formula  case  functional  remark  result
amorphous HfO2 surface bearing 6.7 OH groups per nm²  reaction MoOCl4 → MoOCl4* (in which the surface's O-H bond parts), 1.19 nm² slab cell, gas phase at 10 Pa  transition-state theory on optB88-vdW//r2SCAN+rVV10  r2SCAN+rVV10 missed its lab check on sticking probabilities; a structure isn't fully relaxed; includes a rearrangement of the surface; its electronic state is in doubt; one patch of a glass that a learned potential made; other bonds change too; with estimated vibrations  log10 of the rate constant of the reaction from the adsorbed state in s⁻¹ (250 °C) -4.1
amorphous Al2O3 slab terminated by 7.2 F per nm²  reaction MoCl5 → MoCl4* + Cl*, 1.11 nm² slab cell, gas phase at 10 Pa  transition-state theory on optB88-vdW//r2SCAN+rVV10  r2SCAN+rVV10 missed its lab check on sticking probabilities; includes a rearrangement of the surface; one patch of a glass that a learned potential made; the adsorbed molecule has a nearly broken bond; the saddle may be that of another motion; the slab has a lower form; with estimated vibrations  log10 of the rate constant of the reaction from the adsorbed state in s⁻¹ (250 °C) -1.5
amorphous SiO2 with 4.1 OH per nm²  reaction CoCp(CO)2 → Co(C5H5)(CO)* + CO (CoCp(CO)2 = dicarbonyl(cyclopentadienyl)cobalt) at a full inhibitor layer of bis(dimethylamino)dimethylsilane (bound by SiMe2(NMe2)2 + H* → SiC4H12N* + C2H7N; 2.1 per nm²), 1.45 nm² cell, gas at 10 Pa  transition-state theory on optB88-vdW//r2SCAN+rVV10  not checked against measurements; its electronic state is in doubt; one patch of a glass that a learned potential made; the slab has a lower form; with estimated vibrations  log10 of the rate constant of the reaction from the adsorbed state in s⁻¹ (250 °C) -8.0
clean ruthenium (0001) surface  reaction Ru(tmm)(CO)3 → C7H5O3Ru* + H* (by C-H scission; Ru(tmm)(CO)3 = tricarbonyl(trimethylenemethane)ruthenium) at a full inhibitor layer of diethyl sulfide (bound by Et2S → C2H5S* + C2H5*; 2.5 per nm²), 1.57 nm² slab cell, gas phase at 10 Pa  transition-state theory on optB88-vdW//r2SCAN+rVV10  not checked against measurements; from a constrained structure, not a true saddle; the inhibitors move aside, over an unknown barrier; the top may be a constrained point on the way into the layer; with estimated vibrations  log10 of the rate constant of the reaction from the adsorbed state in s⁻¹ (250 °C) 2.6
clean copper (111) surface  reaction Hf(MeCp)2Me2 → Hf(MeCp)2Me* + Me* (Hf(MeCp)2Me2 = dimethylbis(methylcyclopentadienyl)hafnium) at a full inhibitor layer of aniline (bound by aniline → C6H6N* + ½ H2; 5.4 per nm²), 1.48 nm² slab cell, gas phase at 10 Pa  transition-state theory on optB88-vdW//r2SCAN+rVV10  not checked against measurements; a higher saddle may lie on the way; a surface atom is drawn up, over an unknown barrier; from a constrained structure, not a true saddle; with estimated vibrations  log10 of the rate constant of the reaction from the adsorbed state in s⁻¹ (250 °C) -13.7
bare TiN(100)  reaction [C7H8N]* + Ru(EtCp)2 → EtCp* + [C7H8N]Ru(EtCp) (Ru(EtCp)2 = bis(ethylcyclopentadienyl)ruthenium) at a full inhibitor layer of p-toluidine (bound by toluidine → C7H8N* + ½ H2; 5.6 per nm²), 1.78 nm² cell, gas at 10 Pa  transition-state theory on optB88-vdW//r2SCAN+rVV10  not checked against measurements; a surface atom is drawn up, over an unknown barrier; an inhibitor lifts off the surface, over an unknown barrier; from a constrained structure, not a true saddle; its electronic state is in doubt; with estimated vibrations  log10 of the rate constant of the reaction from the adsorbed state in s⁻¹ (250 °C) -67.5
amorphous Si3N4 with 4.3 NH2 and 4.3 NH per nm², carrying the product of N-H* + Ru(EtCp)(NC4H4) → N-Ru(EtCp)* + pyrrole  reaction Ru(EtCp)* + H2 → RuH* + EtCpH, 1.16 nm² slab cell, gas phase at 10 Pa  transition-state theory on HSE06-D3(BJ)//r2SCAN+rVV10  not checked against measurements; a lower path may exist; its edge-sharing tetrahedra may be unusually reactive; one patch of a glass that a learned potential made; the precursor's own reaction is doubtful; the saddle covers only part of the step; the slab has a lower form; with estimated vibrations  log10 of the rate constant of the reaction from the adsorbed state in s⁻¹ (250 °C) 1.5
H/Si0.5Ge0.5(100)-(2×1) (two H per dimer, one on each atom)  reaction MoO2Cl2 → MoO2Cl2* (in which the surface's Ge-Si bond parts), 1.22 nm² slab cell, gas phase at 10 Pa  transition-state theory on rev-vdW-DF2//r2SCAN+rVV10  this method missed its lab check on sticking probabilities; a spin crossing wasn't calculated; one random arrangement of the alloy; with estimated vibrations  log10 of the rate constant of the reaction from the adsorbed state in s⁻¹ (250 °C) 4.0
wurtzite CoO(0001) with 5.7 bridging OH per nm² (a model of native cobalt oxide)  reaction O-[C6H11]* + MoCl5 → O-MoCl4* + [C6H11]Cl* at a full inhibitor layer of 3-hexyne (bound by hexyne + H* → C6H11*; 2.8 per nm²), 1.40 nm² slab cell, gas phase at 10 Pa  transition-state theory on HSE06-D3(BJ)//r2SCAN+rVV10  not checked against measurements; a higher saddle may lie on the way; an unconfirmed saddle; its electronic state is in doubt; other bonds change too; the adsorbed precursor is ionized, so this holds only at about one per cell; with estimated vibrations  log10 of the rate constant of the reaction from the adsorbed state in s⁻¹ (400 °C) -4.8
clean tungsten (110) surface  reaction HfI4 → HfI4* (between the inhibitors) at a full inhibitor layer of bis(dimethylamino)dimethylsilane (bound by SiMe2(NMe2)2 → SiC4H12N* + C2H6N*; 1.3 per nm²), 1.48 nm² slab cell, gas phase at 10 Pa  transition-state theory on optB88-vdW//r2SCAN+rVV10  not checked against measurements; from a constrained structure, not a true saddle; the inhibitors move aside, over an unknown barrier; the top may be a constrained point on the way into the layer; with estimated vibrations  log10 of the rate constant of the reaction from the adsorbed state in s⁻¹ (250 °C) -1.8
clean molybdenum (110) surface  reaction [C3H4F3S]* + MoO2Cl2 → Cl* + [C3H4F3S]MoO2Cl* at a full inhibitor layer of CF3C2H4SH (bound by CF3C2H4SH → C3H4SF3* + ½ H2; 5.9 per nm²), less one molecule per cell,, 1.54 nm² slab cell, gas phase at 10 Pa  transition-state theory on rev-vdW-DF2//r2SCAN+rVV10  not checked against measurements; from a constrained structure, not a true saddle; the reference layer relaxed to a lower form; the top may be a constrained point on the way into the layer; with estimated vibrations  log10 of the rate constant of the reaction from the adsorbed state in s⁻¹ (400 °C) 2.4